First-principles data

Q: What does r2SCAN ΔSCF on r2SCAN+rVV10 geometries give for a C atom (bonded to 2 H, N and C; one of 2 alike) of intact adsorbed SiMe3(NEt2) on bare W(110) (coverage 0.88 per nm²) (remark: not checked against measurements)?
A: The core-level C 1s binding-energy shift (relative to C bonded to 2 H, N and C in gaseous SiMe3(NEt2), after adding the adsorbate-free surface's work function) is -0.29 eV, the initial-state part of the C 1s shift (relative to C bonded to 2 H, N and C in gaseous SiMe3(NEt2), after adding the adsorbate-free surface's work function) is 2.17 eV and the final-state (screening) part of the C 1s shift (relative to C bonded to 2 H, N and C in gaseous SiMe3(NEt2), after adding the adsorbate-free surface's work function) is -2.46 eV.